The (Ni_i + Zn_Si) complex in diamond cubic Si (space group Fd-3m) (charge 0, spin 1, about C3v symmetry, nucleus: Si with 4 Si at 2.35 to 2.37 Å, 4.3 Å from the atom with the most spin, mean of 6 alike) was studied in HSE06 (remark: the ground state is unsure; the isotropic part lacks core polarization), where its ²⁹Si principal hyperfine coupling constant (smallest in magnitude) equals -3.46 MHz, its ²⁹Si A-tensor principal component of second-largest magnitude equals -3.84 MHz and its ²⁹Si A-tensor eigenvalue of greatest magnitude equals -7.06 MHz.
Within HSE06, the point defect Be_C in 4H-SiC (space group P6_3mc) (4H polytype, charge +1, spin 3/2, on the quasi-cubic site of C, about C3v symmetry, nucleus: Si with 4 C at 1.87 to 1.89 Å, 4.79 Å from the atom with the most spin, mean of 6 alike) (remark: this charge is never the stable one; the isotropic part lacks core polarization) is found to have a ²⁹Si principal hyperfine coupling constant (smallest in magnitude) of -1.86 MHz, a ²⁹Si A-tensor principal component of second-largest magnitude of -1.93 MHz and a ²⁹Si A-tensor eigenvalue of greatest magnitude of -4.68 MHz.